Computed values

Formula	Space group	Theory	Result
NiMg4O5	No. 194	r2SCAN+U	density 4.22 g/cm³; energy above competing phases 43 meV/atom
In3GaSe3	Pnnm	DFT (r2SCAN)	density 5.66 g/cm³; energy above competing phases 31 meV/atom; cohesive energy 3.07 eV/atom
Ga2InP3	No. 119	r2SCAN+rVV10	density 4.41 g/cm³; energy above competing phases 24 meV/atom; cohesive energy 3.66 eV/atom
Ti2N2F	No. 15	DFT (r2SCAN)	density 4.32 g/cm³; energy above competing phases 195 meV/atom; cohesive energy 6.10 eV/atom; states at Fermi level 0.48 per eV per atom